Calculated properties

DFT (r2SCAN) gives Na2NiH4 (space group I4/mmm, #139) a DOS near EF (about ±0.4 eV) of 0.152 states/eV per atom.
DFT (r2SCAN) gives Au4Cu (space group I4/mmm, #139) an average volume per atom of 16.3 Å^3/atom.
hybrid DFT (HSE06) gives indium on the tin site in La3SnO3 (space group C2/m, #12) (sublattice concentration 1/4) (remark: doubtful: the average over energy may be far from the value at the Fermi level itself, and can even change the other way) a DOS near EF (about ±0.4 eV) of 0.118 states/eV per atom.
rVV10 predicts that platinum on the iron site (next to 4 Al and 4 Fe) in D03 Fe3Al (8.33% Pt-doped) has a DOS near EF (about ±0.4 eV) of 0.867 states/eV per atom, a near-EF spin polarization of -25.26 %, a net μ_spin per cell of 22.18 Bohr magnetons and a maximum local spin moment of 2.461 Bohr magnetons.